the bond-breaking step that turns adsorbed RhF5 into adsorbed RhF4 plus fluorine adatom on Al/Rh-terminated RhAl(110) was studied in harmonic transition-state theory on optB88-vdW//rev-vdW-DF2 (remark: the same calculation in rev-vdW-DF2 missed its lab check on barriers), where its log₁₀ of the forward rate constant kf (s⁻¹) at 200 °C equals 12.3, its log₁₀ of the forward rate constant kf (s⁻¹) at 300 °C equals 12.4, its log₁₀ of the forward rate constant kf (s⁻¹) at 400 °C equals 12.4 and its lg(k_rev/s⁻¹) at 300 °C, site-normalised, unit coverages equals -1.8.

Within harmonic transition-state theory on optB88-vdW//rev-vdW-DF2, the reaction Ti(N(CH3)2)3(Cp)* → Ti(N(CH3)2)3* + (Cp)* on Al-terminated Al3Ti(110) (remark: the same calculation in rev-vdW-DF2 missed its lab check on barriers; the barrier may be too low, as DFT didn't follow the whole path; DFT didn't follow the whole path) is found to have a log₁₀ of the forward rate constant kf (s⁻¹) at 200 °C of 1.8, a log₁₀ of the forward rate constant kf (s⁻¹) at 300 °C of 3.8, a log₁₀ of the forward rate constant kf (s⁻¹) at 400 °C of 5.3, a lg(k_rev/s⁻¹) at 300 °C, site-normalised, unit coverages of -4.5 and a log10 of the reaction probability per gas-surface collision at 300 °C of -6.4.

SiH2F* → SiHF* + H* on the Si-terminated Mo3Si(110) surface was studied in harmonic transition-state theory on rev-vdW-DF2 (remark: this method missed its lab check on barriers), where its log₁₀ of the forward rate constant kf (s⁻¹) at 200 °C equals 12.0, its log₁₀ of the forward rate constant kf (s⁻¹) at 300 °C equals 12.2 and its log₁₀ of the forward rate constant kf (s⁻¹) at 400 °C equals 12.4.

Within harmonic transition-state theory on rev-vdW-DF2, the reaction CoCp(CO)* → Co(CO)* + (Cp)* on Si-terminated CoSi2(111) (remark: this method missed its lab check on barriers) is found to have a log₁₀ of the forward rate constant kf (s⁻¹) at 200 °C of 8.5, a log₁₀ of the forward rate constant kf (s⁻¹) at 300 °C of 9.4, a log₁₀ of the forward rate constant kf (s⁻¹) at 400 °C of 10.0 and a lg(k_rev/s⁻¹) at 300 °C, site-normalised, unit coverages of 6.2.

Within harmonic transition-state theory on optB88-vdW//rev-vdW-DF2, the reaction CH2CH* + O* → CH2C* + OH* on Rh(211) (remark: the same calculation in rev-vdW-DF2 missed its lab check on barriers) is found to have a log10 of the site-normalized forward rate constant in s⁻¹ at unit coverages, 200 °C of 4.1, a log10 of the site-normalized forward rate constant in s⁻¹ at unit coverages, 300 °C of 5.6, a log10 of the site-normalized forward rate constant in s⁻¹ at unit coverages, 400 °C of 6.7 and a lg(k_rev/s⁻¹) at 300 °C, site-normalised, unit coverages of 1.6.

Within harmonic transition-state theory on r2SCAN+rVV10//rev-vdW-DF2, the reaction CH2C(C)CH* + O* → CH2C(C)C* + OH* on Ru(0001) (remark: the same calculation in rev-vdW-DF2 missed its lab check on barriers) is found to have a log10 of the site-normalized forward rate constant in s⁻¹ at unit coverages, 200 °C of -5.8, a log10 of the site-normalized forward rate constant in s⁻¹ at unit coverages, 300 °C of -2.5, a log10 of the site-normalized forward rate constant in s⁻¹ at unit coverages, 400 °C of -0.1 and a lg(k_rev/s⁻¹) at 300 °C, site-normalised, unit coverages of 5.0.

the elementary step *CNH2 → *CNH + *H on the Ni/Si-terminated (010) facet of NiSi in the cell setting with b < a < c was studied in harmonic transition-state theory on rev-vdW-DF2 (remark: this method missed its lab check on barriers), where its log₁₀ of the forward rate constant kf (s⁻¹) at 200 °C equals 3.6, its log₁₀ of the forward rate constant kf (s⁻¹) at 300 °C equals 5.3, its log₁₀ of the forward rate constant kf (s⁻¹) at 400 °C equals 6.5 and its lg(k_rev/s⁻¹) at 300 °C, site-normalised, unit coverages equals 5.3.

the bond scission of adsorbed Mo(OH)Cl4 that gives MoOCl4* and H* on molybdenum (110) was studied in harmonic transition-state theory on RPBE//rev-vdW-DF2 (remark: further bonds break past the saddle), where its log₁₀ of the forward rate constant kf (s⁻¹) at 200 °C equals 6.3, its log₁₀ of the forward rate constant kf (s⁻¹) at 300 °C equals 7.5, its log₁₀ of the forward rate constant kf (s⁻¹) at 400 °C equals 8.5 and its lg(k_rev/s⁻¹) at 300 °C, site-normalised, unit coverages equals -1.7.